## cubic osmium monosilicide (No. 221), freestanding (110) thin film (t = 1.46 nm), 7 atomic layers
PBEsol on rescaled r2SCAN geometries results
remark: not checked against measurements
E − E_bulk per atom at 0 K: 0.225 eV per atom
surface excess energy based on nominal area at 0 K: 2.07 J m-2

## cubic hafnium(III) nitride (No. 225), suspended 0.44 nm diameter [100]-oriented nanowire, 6 atoms per repeat, as Hf3N3
RPBE on rescaled r2SCAN geometries results
remark: not checked against measurements; run without spin, though it may be magnetic
E − E_bulk per atom at 0 K: 1.346 eV per atom
surface excess energy based on nominal area at 0 K: 2.03 J m-2

## trigonal tantalum heminitride (No. 164), freestanding (0001) thin film (t = 1.47 nm), 9 atomic layers, both faces Ta-terminated and cut 1.26 Å above the next N layer
RPBE on rescaled r2SCAN geometries results
remark: not checked against measurements
E − E_bulk per atom at 0 K: 0.321 eV per atom
surface excess energy based on nominal area at 0 K: 2.78 J m-2

## hexagonal tantalum disilicide (No. 180), suspended 0.83 nm diameter [21̄1̄0]-oriented nanowire, 18 atoms per repeat, as Ta6Si12
r²SCAN results
remark: not checked against measurements; partly reconstructed from the ideal cut
E − E_bulk per atom at 0 K: 0.898 eV per atom
surface excess energy based on nominal area at 0 K: 2.07 J m-2

## tetragonal ditantalum silicide (No. 140), suspended 0.48 nm diameter [110]-oriented nanowire, 10 atoms per repeat, as Ta6Si4
RPBE on rescaled r2SCAN geometries results
remark: not checked against measurements
energy per atom relative to the bulk crystal at 0 K (excess atoms referenced to diamond-structure Si): 1.906 eV per atom
nominal-area surface energy γ (0 K, excess atoms at the chemical potential of bulk Si in the diamond structure): 2.26 J m-2

## AuAl2 (Fm-3m), free-standing 1.16 nm diameter [110] nanowire, 25 atoms per repeat, as Al16Au9
RPBE on rescaled r2SCAN geometries results
remark: not checked against measurements
energy per atom relative to the bulk crystal at 0 K (excess atoms referenced to Au metal): 0.369 eV per atom
surface energy per nominal area at 0 K (excess atoms referenced to Au metal): 0.92 J m-2

## cubic cobalt monosilicide (No. 198), suspended 1.35 nm diameter [110]-oriented nanowire, 84 atoms per repeat, as Co42Si42
PBEsol on rescaled r2SCAN geometries results
remark: not checked against measurements
E − E_bulk per atom at 0 K: 0.542 eV per atom
surface excess energy based on nominal area at 0 K: 2.77 J m-2

## TaP (I41md), free-standing 2.85 nm thick (001) film, 20 atomic layers, unlike faces with the top one Ta-terminated
RPBE on rescaled r2SCAN geometries results
remark: not checked against measurements
E − E_bulk per atom at 0 K: 0.159 eV per atom
surface excess energy based on nominal area at 0 K: 2.27 J m-2

## tetragonal diplatinum silicide (No. 139), suspended 0.63 nm diameter [100]-oriented nanowire, 8 atoms per repeat, as Pt5Si3
RPBE on rescaled r2SCAN geometries results
remark: not checked against measurements; partly reconstructed from the ideal cut
energy per atom relative to the bulk crystal at 0 K (excess atoms referenced to diamond-structure Si): 0.803 eV per atom
nominal-area surface energy γ (0 K, excess atoms at the chemical potential of bulk Si in the diamond structure): 1.28 J m-2

## Al3Hf (I4/mmm), free-standing 0.94 nm diameter [001] nanowire, D022 structure, 36 atoms per repeat, as Al27Hf9
r²SCAN results
remark: not checked against measurements; partly reconstructed from the ideal cut; a lower structure may have been missed
E − E_bulk per atom at 0 K: 0.859 eV per atom
surface excess energy based on nominal area at 0 K: 1.90 J m-2